1. LaSrSb2As2 [Amm2, no. 38]: GGA-PBEsol average volume per atom 27.1 Å3/atom
2. NiZnGe [P4/nmm, no. 129]: GGA-PBEsol average volume per atom 13.9 Å3/atom